Computed values

According to PBEsol on HSE06 geometries, the O–Nb complex (O(i)–Nb(Zr)) in monoclinic zirconia (charge -2, spin 1/2, about C1 symmetry, nucleus: Nb with 8 O at 2.04 to 2.39 Å, part of the defect and with the most spin) has a net spin on the atom (in its Voronoi cell) of 0.667 electrons.
According to DFT-HSE06, F on O's site next to Y on Hf's site in HfSiO4 (I41/amd) (charge +1, spin 1/2, about Cs symmetry, nucleus: Si with 4 O at 1.60 to 1.69 Å, 1.69 Å from the atom with the most spin) has a net spin on the atom (in its Voronoi cell) of -0.016 electrons, a net s spin on the atom (in its PAW sphere) of -0.003 electrons, a net p spin on the atom (in its PAW sphere) of -0.010 electrons and a net d spin on the atom (in its PAW sphere) of -0.004 electrons.
According to PBEsol on HSE06 geometries, F on O's site next to W on Hf's site in HfZrO4 (Pc) (polar orthorhombic phase, Hf and Zr in alternate (001) planes, charge -1, spin 1, on the O site with 2 Hf and 1 Zr at a mean 2.11 Å, about C1 symmetry, nucleus: W with 5 O at 2.05 to 2.25 Å, 1 F at 2.32 Å and 1 Zr at 2.81 Å, part of the defect and with the most spin) has a net spin on the atom (in its Voronoi cell) of 1.380 electrons.
At the DFT-HSE06 level, a Nb substitutional (NbC) in diamond (carbon) (charge -1, spin 1, about Td symmetry, nucleus: Nb with 12 C at 1.90 to 2.59 Å, part of the defect and with the most spin) shows a net spin on the atom (in its Voronoi cell) of 1.252 electrons, a net s spin on the atom (in its PAW sphere) of 0.014 electrons, a net p spin on the atom (in its PAW sphere) of 0.005 electrons and a net d spin on the atom (in its PAW sphere) of 1.336 electrons.